r2SCAN+rVV10 run on Ge₃TeSe₂(112̄0) slab (space group No. 156) finished: surface energy σ = 0.40 J/m²